Computed values

Within PBEsol, Pb substituting for Sc in ScInN2 [R-3m] (1 in 7) is found to have a substitution energy of 6.83 eV.
Within PBE, Bi substituting for Ti in TiHfCN [P4/mmm] (1 in 8) is found to have a substitution energy of 7.85 eV.
Within PET-OMAD-S (machine-learned potential), titanium at the tantalum position (TiTa) in TaMoCo3Ni3 [No. 38] (1 in 4) is found to have a substitution energy of -0.41 eV.
W substituting for Mo in MoO3-II [P21/m] (1 in 8) was studied in LDA (remark: doubtful: it includes the strain energy of another functional's geometry), where its substitution energy equals -0.67 eV.